XeF$_{2}$/a-SiO$_{2}$ (dried surface, strained exposed Si, 1.4 free OH nm⁻²), coverage 0.69 per nm², reacted: split into XeF (on O) and F (on Si), 1 Xe-F bond opened by ωB97M-V//r²SCAN+rVV10 (remark: the same calculation in r2SCAN+rVV10 missed its lab check; one small patch, and a learned potential made the glass; the surface is metastable, as it has a lower form; other products may be lower) → energy of reactive adsorption from the gas phase, negative for exothermic adsorption -3.28 eV
HI adsorbed on Ir(111)-(2×2)-O with 0.25 ML O in fcc hollows, coverage 0.98 per nm², reacted: split into I (on Ir) and H (on O), 1 I-H bond opened by rev-vdW-DF2 (remark: not checked against measurements; other products may be lower) → energy of reactive adsorption from the gas phase, negative for exothermic adsorption -1.99 eV
adsorbed HfI$_{4}$ on a fluorinated monoclinic HfO$_{2}$ (-111) surface carrying 18.3 F atoms per nm², coverage 0.76 per nm², reacted: split into HfI3 (on F) and I (on Hf), 1 Hf-I bond opened by rev-vdW-DF2//r²SCAN+rVV10 (remark: not checked against measurements; the surface is metastable, as it has a lower form; other products may be lower) → energy of reactive adsorption from the gas phase, negative for exothermic adsorption -1.03 eV
SbCl3 adsorbed on bare Cu(111), coverage 1.14 per nm², reacted: split into Sb (on Cu) and 3 × Cl (on Cu), 3 Sb-Cl bonds opened by rev-vdW-DF2 (remark: the same calculation in r2SCAN+rVV10 missed its lab check; other products may be lower) → energy of reactive adsorption from the gas phase, negative for exothermic adsorption -3.14 eV
CF$_{2}$ on Si(100)-(2×1) where every dimer carries one NH$_{2}$ on one atom and one H on the other, the NH$_{2}$ always on the same side of the row, coverage 0.85 per nm², reacted: CHF2 (with H from the surface, on N) by rev-vdW-DF2//r²SCAN+rVV10 (remark: not checked against measurements; other products may be lower) → energy of reactive adsorption from the gas phase, negative for exothermic adsorption -2.81 eV
ZrCl$_{4}$ on Ge(100)-(2×1) where every dimer carries one OH on one atom and one H on the other, the OH always on the same side of the row, coverage 0.78 per nm², reacted: split into ZrOHCl3 (with OH from the surface, on O) and Cl (on Ge), 1 Zr-Cl bond opened by ωB97M-V//r²SCAN+rVV10 (remark: not checked against measurements; other products may be lower) → energy of reactive adsorption from the gas phase, negative for exothermic adsorption -1.90 eV
HCHO on Si$_{0.5}$Ge$_{0.5}$(100)-(2×1):H, one H on every dimer atom, coverage 0.82 per nm², reacted: CH3O (with H from the surface, on Si) by rev-vdW-DF2//r²SCAN+rVV10 (remark: not checked against measurements; one random arrangement of the alloy; other products may be lower) → energy of reactive adsorption from the gas phase, negative for exothermic adsorption -1.94 eV
NF3 adsorbed on bare α-Al2O3(0001), coverage 0.73 per nm², reacted: split into NO (with O from the surface, unbound) and 3 × F (on Al), 3 F-N bonds opened by RPBE-D3//r²SCAN+rVV10 (remark: not checked against measurements; other products may be lower) → energy of reactive adsorption from the gas phase, negative for exothermic adsorption -6.79 eV
XeF$_{2}$ adsorbed on a free-standing hexagonal BN monolayer, coverage 0.74 per nm², reacted: split into Xe (unbound) and 2 × F (on B), 2 Xe-F bonds opened by rev-vdW-DF2//r²SCAN+rVV10 (remark: not checked against measurements; other products may be lower) → energy of reactive adsorption from the gas phase, negative for exothermic adsorption -0.43 eV
WCl5 adsorbed on bare W(110), coverage 0.88 per nm², reacted: split into WCl3 (on W) and 2 × Cl (on W), 2 W-Cl bonds opened by rev-vdW-DF2 (remark: the same calculation in r2SCAN+rVV10 missed its lab check; other products may be lower) → energy of reactive adsorption from the gas phase, negative for exothermic adsorption -6.64 eV
SiH$_{3}$Cl on clean anatase TiO$_{2}$(101), coverage 0.86 per nm², reacted: split into SiH3 (on O) and Cl (on Ti), 1 Si-Cl bond opened by r²SCAN+rVV10 (remark: not checked against measurements; other products may be lower) → energy of reactive adsorption from the gas phase, negative for exothermic adsorption -1.23 eV
F$_{2}$ on fluorinated wurtzite ZnO(10-10) with 11.9 F/nm², coverage 0.75 per nm², reacted: split into 2 × F (on Zn), 1 F-F bond opened by ωB97M-V//r²SCAN+rVV10 (remark: not checked against measurements; the surface is metastable, as it has a lower form; other products may be lower) → energy of reactive adsorption from the gas phase, negative for exothermic adsorption -3.59 eV
AlH3(NMe3) adsorbed on Ru(0001), with a quarter layer of O in hcp hollows (2×2), coverage 0.99 per nm², reacted: split into AlC3H11N (on O and Ru) and H (on Ru), 1 Al-H bond opened by vdW-DF2 (remark: not checked against measurements; other products may be lower) → energy of reactive adsorption from the gas phase, negative for exothermic adsorption -2.55 eV
SiCl$_{4}$ adsorption on the bare tetragonal-phase SrTiO$_{3}$(001) slab, TiO$_{2}$ termination, coverage 0.83 per nm², reacted: split into SiCl2 (on O and Ti) and 2 × Cl (on Ti), 2 Si-Cl bonds opened by RPBE-D3//r²SCAN+rVV10 (remark: not checked against measurements; the real surface's reconstruction is left out; other products may be lower) → energy of reactive adsorption from the gas phase, negative for exothermic adsorption -2.95 eV
O$_{2}$ adsorbed on the clean Co(0001) surface, coverage 1.19 per nm², reacted: split into 2 × O (on Co), 1 O-O bond opened by r²SCAN+rVV10 (remark: this method missed its lab check; other products may be lower) → energy of reactive adsorption from the gas phase, negative for exothermic adsorption -5.58 eV
acetic acid/Ta(110) adsorption system with a clean substrate surface, coverage 0.81 per nm², reacted: split into C2H3O (on Ta) and OH (on Ta), 1 C-O bond opened by rev-vdW-DF2 (remark: the same calculation in r2SCAN+rVV10 missed its lab check; other products may be lower) → energy of reactive adsorption from the gas phase, negative for exothermic adsorption -4.23 eV
H$_{2}$O$_{2}$ on clean monoclinic ZrO$_{2}$(-111), coverage 0.75 per nm², reacted: split into O2H (on Zr) and H (on O), 1 O-H bond opened by RPBE-D3//r²SCAN+rVV10 (remark: other products may be lower) → energy of reactive adsorption from the gas phase, negative for exothermic adsorption -1.52 eV